optB88-vdW on rev-vdW-DF2 geometries gives an ordered monolayer of the phosphonic acid C6H6F9O3P (R-PO(OH)2 → RPO3H* + H*, R = 1H,1H,2H,2H-perfluorohexyl, H* on a surface anion) on alpha-phase Al2O3 with a clean exposed (0001) plane (3.41 molecules/nm², 2 per cell) (remark: this kind of calculation missed its lab check; such changes were mostly too negative; protons moved, so the layer isn't quite the equation's product; includes a rearrangement of the surface) a work function shift ΔΦ on coating (vacuum-level step, excluding band bending) of 2.06 eV.

rev-vdW-DF2 predicts that an ordered monolayer of the carboxylic acid C13H26O2 (R-COOH → RCOO* + ½ H2, R = dodecyl) on bare Cu(100) surface (3.94 molecules/nm², 1 per cell) (remark: this kind of calculation missed its lab check; such changes were mostly too negative) has a Φ_coated − Φ_uncoated of -0.90 eV.

optB88-vdW on rev-vdW-DF2 geometries predicts that an ordered monolayer of the phosphonic acid C4H11O3P (R-PO(OH)2 → RPO3H* + H*, R = butyl, H* on a surface anion) on bare (101)-oriented anatase TiO2 substrate (3.45 molecules/nm², 2 per cell) (remark: this kind of calculation missed its lab check; such changes were mostly too negative) has a work function shift ΔΦ on coating (vacuum-level step, excluding band bending) of -1.42 eV.

optB88-vdW on rev-vdW-DF2 geometries predicts that an ordered monolayer of the phosphonic acid C11H25O4P (R-PO(OH)2 → RPO3H* + H*, R = 11-hydroxyundecyl, H* on a surface anion) on adsorbate-free Cu2O(111) (4.84 molecules/nm², 3 per cell) (remark: this kind of calculation missed its lab check; such changes were mostly too negative; a non-stoichiometric surface may be more stable; not every molecule is bonded to the surface; protons moved, so the layer isn't quite the equation's product; includes a rearrangement of the surface) has a work function shift ΔΦ on coating (vacuum-level step, excluding band bending) of -0.10 eV.

rev-vdW-DF2 predicts that an ordered monolayer of the alkyne C14H26 (Si-H* + R-C≡CH → Si-CH=CHR*, R = dodecyl) on Si(111), with one H on each top Si atom (3.13 molecules per nm², 2 per cell) (remark: this kind of calculation missed its lab check; such changes were mostly too negative) has a work function shift ΔΦ on coating (vacuum-level step, excluding band bending) of -0.86 eV.

r²SCAN+rVV10 on rev-vdW-DF2 geometries gives an ordered monolayer of the thiol C8H18S (R-SH → RS* + H*, R = octyl, H* on a surface anion) on adsorbate-free GaN(10-10) (2.43 molecules/nm², 2 per cell) (remark: this kind of calculation missed its lab check; such changes were mostly too negative) a work function shift ΔΦ on coating (vacuum-level step, excluding band bending) of -0.69 eV.

rev-vdW-DF2 gives an ordered monolayer of the carboxylic acid C5H10O2 (R-COOH → RCOO* + ½ H2, R = butyl) on bare Ru(0001) surface (5.29 molecules/nm², 1 per cell) (remark: this kind of calculation missed its lab check; such changes were mostly too negative) a Φ_coated − Φ_uncoated of -1.86 eV.

rev-vdW-DF2 predicts that an ordered monolayer of the sulfonic acid C4H10O3S (R-SO3H → RSO3* + ½ H2, R = butyl) on bare Co(0001) surface (4.76 molecules/nm², 1 per cell) (remark: this kind of calculation missed its lab check; such changes were mostly too negative) has a Φ_coated − Φ_uncoated of -0.80 eV.

rev-vdW-DF2 gives an ordered monolayer of the phosphonic acid C12H24F3O3P (R-PO(OH)2 → RPO3H* + ½ H2, R = 12,12,12-trifluorododecyl) on bare Mo(110) surface (4.09 molecules/nm², 2 per cell) (remark: this kind of calculation missed its lab check; such changes were mostly too negative) a Φ_coated − Φ_uncoated of -0.50 eV.

optB88-vdW on rev-vdW-DF2 geometries predicts that an ordered monolayer of the silanetriol C4H12O3Si (O-H* + R-Si(OH)3 → O-Si(OH)2R* + H2O, R = butyl) on β-Si3N4(0001) with surface densities of 6.0 nm⁻² for OH and 6.0 nm⁻² for NH (2 molecules/nm², 1 per cell) (remark: this kind of calculation missed its lab check; such changes were mostly too negative; the silanes aren't cross-linked) has a work function shift ΔΦ on coating (vacuum-level step, excluding band bending) of -0.35 eV.

BEEF-vdW on rev-vdW-DF2 geometries gives an ordered monolayer of the silanetriol C4H12O3Si (O-H* + R-Si(OH)3 → O-Si(OH)2R* + H2O, R = butyl) on α-quartz SiO2(0001) with 9.7 geminal silanols per nm² (3.25 molecules per nm², 2 per cell) (remark: this kind of calculation missed its lab check; such changes were mostly too negative; the silanes aren't cross-linked; includes a rearrangement of the surface) a work function shift ΔΦ on coating (vacuum-level step, excluding band bending) of -0.31 eV.

optB88-vdW on rev-vdW-DF2 geometries gives an ordered monolayer of the phosphonic acid C6H7O3P (R-PO(OH)2 → RPO3H* + H*, R = phenyl, H* on a surface anion) on (001) face of bare monoclinic HfO2 (2.53 molecules/nm², 2 per cell) (remark: this kind of calculation missed its lab check; such changes were mostly too negative; protons moved, so the layer isn't quite the equation's product; includes a rearrangement of the surface) a work function shift ΔΦ on coating (vacuum-level step, excluding band bending) of -2.33 eV.